{"formula": "V_N+H near the h-BN/1L-MoS2 interface", "case": "1.8 Å into the h-BN from interface 1", "xc": "HISS", "remark": "one site in one model; shallow levels aren't counted; includes a wider rearrangement of the stack; its depth differs with its charge", "stable charge q (EF at the ML MoS2 VBM) [e]": 2, "energetically most favourable defect charge with the Fermi level at the CB edge of a single MoS2 layer [e]": 0.00}